With PET-OMat-S (machine-learned potential), we obtain for rhombohedral GaAlP2 (gallium aluminum phosphide) (R3m, no. 160) (same cell size and shape as GaAlAs2) an elastic constant C44 of 39.48 GPa, a polycrystalline Poisson's ratio ν (Hill average) of 0.121, an isotropic aggregate VP of 5.990 km s⁻¹, a vt (polycrystal) of 3.932 km s⁻¹ and a Debye temperature from elastic constants of 446.5 K.
Calculations on trigonal Ga2AlN3 (gallium aluminum nitride) (P3m1, no. 156) (P3m1 chemical order, 17% hetero-pairs) with PET-OMAD-S+D3(BJ) (machine-learned potential) yield an E_form of -0.97 eV atom⁻¹.
Calculations on a 2D slab of WMoS4 (tungsten molybdenum sulfide) with PBEsol yield a valence band maximum below the vacuum level of 5.86 eV.
Calculations on trigonal CoNi2Si6 (cobalt nickel silicide) (P-3m1, no. 164) with PET-OMat-S (machine-learned potential) yield an E_form of -0.41 eV atom⁻¹.
As measured, WC (P-6m2) has a shear modulus of 265 GPa, a Young's modulus of 700 GPa (hexagonal), a C11 of 720 GPa (single crystal), a C12 of 254 GPa (single crystal) and a C13 of 267 GPa (single crystal). Calculations on hexagonal WC with PBEsol yield a DOS near EF (about ±0.2 eV) of 0.146 states/eV per atom, a Voigt–Reuss–Hill shear modulus of 296.5 GPa, a VRH Young's modulus of 716.4 GPa, an elastic constant C11 of 736.9 GPa, an elastic constant C12 of 243.5 GPa and an elastic constant C13 of 188.4 GPa.
Calculations on tetragonal Pb-Sn compound Pb3Sn (P-4m2, no. 115) with PET-MAD-S 1.6 (machine-learned potential) yield a Voigt–Reuss–Hill shear modulus of 12.45 GPa, a VRH Young's modulus of 33.29 GPa, an elastic constant C11 of 55.04 GPa, an elastic constant C12 of 19.53 GPa, an elastic constant C13 of 28.48 GPa and an elastic constant C33 of 43.71 GPa.
Calculations on tetragonal Cu2GaAlSe4 (copper gallium aluminum selenide) (I-4, no. 82) (+3% strain along [100], no Poisson relaxation) with PBEsol yield a mean nearest-neighbour (NN) spacing of 2.423 Å, a shortest Cu–neighbor distance in the first coordination shell of 2.416 Å and a first-shell Cu bond distance (max.) of 2.418 Å.
When unstrained WS2 (3R, R3m) is measured, the optical gap is 2.07 eV. With HSE06@PBE, we obtain for 3R-WS2 (R3m, no. 160) (under biaxial strain of -1% in the (10-10) plane) a calculated energy gap of 1.31 eV.
With PBEsol, we obtain for monoclinic In3Ga2AlP6 (indium gallium aluminum phosphide) (Cm, no. 8) a calculated energy gap of 0.96 eV.
With SevenNet-0 (machine-learned potential), we obtain for Fe2CoNi5 (Pmmm) (remark: without LO-TO splitting) a maximum zone-center phonon frequency (no LO-TO splitting) of 282 cm^-1.
With PBE, we obtain for TiNbVN3 (Imm2) (+3% uniaxial strain along [100]) a mean atomic volume of 9.9 Å³ per atom.
Calculations on ilmenite CdTiO3 (+2% biaxial strain parallel to (0001), zero out-of-plane strain) with PBEsol yield a mean nearest-neighbour (NN) spacing of 1.970 Å, a shortest Cd–neighbor distance in the first coordination shell of 2.254 Å and a first-shell Cd bond distance (max.) of 2.450 Å.